DFT results

W(110) (clean surface), HfCl4 adsorbed on a full inhibitor layer of pinacolborane (bound by HBpin → BC6H12O2* + ½ H2; 2.7 per nm²), 1.48 nm² surface unit cell by r²SCAN+rVV10 (remark: not checked against measurements; it binds more strongly between the inhibitors) => molecular adsorption energy (negative if bound) -0.44 eV
clean (100) surface of TiN, reaction WCl5 → WCl4* + Cl* at a full inhibitor layer of bis(dimethylamino)dimethylsilane (bound by SiMe2(NMe2)2 → SiC4H12N* + C2H6N*; 1.1 per nm²), at a gas pressure of 10 Pa, in a 1.78 nm² simulation cell by transition-state theory on optB88-vdW//r²SCAN+rVV10 (remark: not checked against measurements; a higher saddle may lie on the way; its electronic state is in doubt; no saddle was found; the product can fall back, so it assumes a further step that takes 1 s; the products lie above the transition state; with estimated vibrations) => log10 of the net rate per site in s⁻¹ at 250 °C, ignoring competing reactions -7.9, log10 of the net rate per site in s⁻¹ at 400 °C, ignoring competing reactions -6.1, log10 of the net rate per site in s⁻¹ at 550 °C, ignoring competing reactions -5.0
bare Ru(0001), tetrakis(dimethylamido)hafnium adsorbed on a full inhibitor layer of butyltrihydroxysilane (bound by Si(nBu)(OH)3 → SiC4H11O3* + ½ H2; 5.1 per nm²), less one molecule per cell,, 1.57 nm² cell, gas at 10 Pa by transition-state theory on r²SCAN+rVV10 (remark: not checked against measurements; the reference layer relaxed to a lower form; with estimated vibrations) => common logarithm of the fraction of sites occupied by the intact molecule at equilibrium at 250 °C, disregarding reactions -10.0
dried amorphous SiO2 with 1.4 × 10¹⁴ free OH/cm² and strained, exposed surface Si, reaction [C6H5N]H* + Ru(EtCp)2 → [C6H5N]Ru(EtCp)* + EtCpH (Ru(EtCp)2 = bis(ethylcyclopentadienyl)ruthenium) at a full inhibitor layer of aniline (bound by aniline → C6H6N* + H*; 1.4 per nm²), at a gas pressure of 10 Pa, in a 1.45 nm² simulation cell by transition-state theory on rev-vdW-DF2//r²SCAN+rVV10 (remark: not checked against measurements; one patch of a glass that a learned potential made; the slab has a lower form; with estimated vibrations) => log10 of the net rate per site in s⁻¹ at 150 °C, ignoring competing reactions -27.5, log10 of the net rate per site in s⁻¹ at 250 °C, ignoring competing reactions -22.9, log10 of the net rate per site in s⁻¹ at 350 °C, ignoring competing reactions -19.7
bare Cu(111), reaction [C5H4N]* + Ru(chd)(CO)3 → [C5H4N]Ru(chd)(CO)2* + CO (Ru(chd)(CO)3 = tricarbonyl(1,3-cyclohexadiene)ruthenium) at a full inhibitor layer of pyridine (bound by pyridine → C5H4N* + ½ H2; 4.7 per nm²), less one molecule per cell,, 1.48 nm² cell by r²SCAN+rVV10 (remark: not checked against measurements; from a constrained structure, not a true saddle) => transition-state energy referenced to the reactants at infinite separation 2.71 eV, barrier height measured from the adsorbed state 3.38 eV
a-HfO2 slab with 6.7 surface OH per nm², reaction [C4H9S]* + InMe3 → Me* + [C4H9S]InMe2 (InMe3 = trimethylindium) at a full inhibitor layer of butanethiol (bound by BuSH + OH* → C4H9S* + H2O; 3.3 per nm²), at a gas pressure of 10 Pa, in a 1.19 nm² simulation cell by transition-state theory on optB88-vdW//r²SCAN+rVV10 (remark: not checked against measurements; from a constrained structure, not a true saddle; one patch of a glass that a learned potential made; the products lie above the transition state; with estimated vibrations) => log10 k_fwd (k_fwd in s⁻¹, adsorbed reactant) at 250 °C 4.4